Calculated properties

| crystal | space group | case | theory | remark | result | experiment |
|---|---|---|---|---|---|---|
| Cs₂RbSbF₆ | #225 | - | r2SCAN | - | volume 22.8 Å³/atom | - |
| scheelite-type YVO4 | I41/a | +2% uniaxial strain along [001] | PBE0 | - | theoretical band gap 5.17 eV | unstrained YVO4 (I41/amd): band gap = 3.7 eV (host lattice of activated phosphor) |
| Zr2TiAu | P4/mmm | - | EAM (force field) | - | C44 45.10 GPa; isotropic Poisson ratio (VRH) 0.392; longitudinal sound velocity v_l (polycrystalline) 4.244 km/s; transverse sound velocity v_t of the polycrystalline aggregate 1.789 km/s; Debye characteristic temperature from elastic data 218.6 K | - |
| Rh₂In₂Sn | #164 | - | r2SCAN | - | volume 19.1 Å³/atom | - |
| BaSrAu2Si4P6 | Pm | - | optB88-vdW | doubtful: it includes the strain energy of another functional's geometry | formation energy -0.47 eV atom⁻¹ | - |
| Ga₄Sn₂TeS | #82 | - | LDA | doubtful: it includes the strain energy of another functional's geometry | formation energy -0.17 eV atom⁻¹ | - |
| Cs₂ZnO₂ | #139 | - | HSE06 | - | theoretical minimum direct band gap 3.485 eV | - |
| HfNi₅ | #65 | -1.5% equibiaxial strain in (100) | rev-vdW-DF2 | doubtful: the average over energy may be far from the value at the Fermi level itself, and can even change the other way | DOS within ~0.2 eV of E_F 0.964 states/eV per atom | - |
| Cs₂VMnF₆ | #225 | - | PBEsol+U | doubtful | harmonic average of the effective mass of holes over crystal directions 9.333 m0 | - |
| SrCaAuBi | #216 | - | r2SCAN | without LO-TO splitting | top zone-centre optical mode 144 cm^-1 | - |
| SrMg₂Sb₂O₈ | #148 | fixed SrMg₂P₂O₈ cell | r2SCAN | - | low-frequency dielectric constant 14.7 | - |
| Nb₃VGa₂C₂ | #156 | - | MS-B86bl | doubtful: it includes the strain energy of another functional's geometry | formation energy -0.56 eV atom⁻¹ | - |
| Si₂CN₄ | #41 | - | PBEsol | - | theoretical band gap 4.29 eV | - |
| sodium tetrathioarsenate | #31 | - | PBEsol | - | formation energy -0.72 eV atom⁻¹ | - |
| Sc2ZrN3 | Immm | - | PBEsol | - | volume 11.3 Å³/atom | - |
| Mg₅Pd | #123 | - | HSE06 | - | lowest ω_opt(Γ) (< 0 if imaginary) 80.26 cm^-1 | - |
| rubidium hexafluorotantalate(V) | #225 | uniaxially strained by +3% along [111], zero transverse strain | HSE06 | - | theoretical minimum direct band gap 8.794 eV | - |
| Pb6SiO8 | F-43m | - | r2SCAN+rVV10 | - | theoretical band gap 2.46 eV | - |
| TaNbSiGe | #25 | - | HSE06 | - | transverse sound velocity v_t of the polycrystalline aggregate 2.662 km/s; Debye characteristic temperature from elastic data 351.0 K | - |
| V₄NbC₄ | #87 | - | r2SCAN+SOC | - | DOS within ~0.2 eV of E_F 0.664 states/eV per atom | - |
| HgScAu₂Si₂ | #187 | - | HSE06 | - | theoretical band gap 0.00 eV | - |
| LaAuNiZn | #160 | - | LDA | - | volume 19.1 Å³/atom | - |
| KAgO2 | C2/c | - | HSEsol+SOC | - | lowest ω_opt(Γ) (< 0 if imaginary) 100.6 cm^-1 | - |
| CrRu₂Zn | #225 | at 10 GPa | HSE06 | - | DOS within ~0.2 eV of E_F 0.279 states/eV per atom; mean Fermi speed 3.185 10⁵ m/s | - |
| ordered Ga₀.₅Al₀.₅N | #59 | at 4 GPa | r2SCAN | - | lowest ω_opt(Γ) (< 0 if imaginary) 167.7 cm^-1; mean phonon thermal conductivity κ_ph at a temperature of 300 K 23.23 W/(m·K); average lattice thermal conductivity of the isotopically pure crystal at 300 K 23.41 W/(m·K) | - |
| CsK3Zn2Se4 | Cm | - | r2SCAN | - | volume 31.3 Å³/atom | - |
| KLaSTe | #160 | - | vdW-DF3-opt2 | - | volume 32.8 Å³/atom | - |
| HfCuGa | #187 | - | r2SCAN+rVV10+SOC | - | volume 15.9 Å³/atom | - |
| Mg₂Hg₂ZnS₅ | #160 | - | PET-OMat-S (machine-learned potential) | without LO-TO splitting | top zone-centre optical mode 366 cm^-1 | - |
| CsNaZnO₂ | #15 | - | HSE06 | - | lowest ω_opt(Γ) (< 0 if imaginary) 54.29 cm^-1 | - |
| Ca₄AsSbO | #107 | (100) plane strained biaxially by +1.6%, remaining dimensions unchanged | HSE06 | - | theoretical minimum direct band gap 2.008 eV; energy relative to the unstrained structure 4.754 meV atom⁻¹; mean in-plane stress σ_∥ (positive = tensile) 1.876 GPa | - |
| thallium monofluoride | #129 | at 1 GPa | LDA | - | theoretical minimum direct band gap 2.592 eV | - |